cubic Ge7C [P-43m, cubic], (001)-plane biaxial strain: +3% by GGA-PBEsol => V/N 20.5 Å³ per atom
trigonal In2PSb [P3m1, trigonal] by GGA-PBE (remark: doubtful) => elastic tensor component C44 18.65 GPa, polycrystalline Poisson's ratio ν (Hill average) 0.291, empirical Vickers hardness estimate 3.284 GPa, polycrystalline longitudinal elastic wave velocity vl 3.810 km/s, polycrystalline transverse sound velocity 2.070 km/s, Debye temperature from elastic constants 218.2 K
orthorhombic Ru5Ga3 [Cmmm, orthorhombic] by GGA-PBE => magnetic moment per atom 0.26 Bohr magnetons per atom
hexagonal W4MoN5 [P-6m2, hexagonal] by revPBE => electronic DOS in a window of about ±0.2 eV centered on the Fermi energy 0.586 states/eV per atom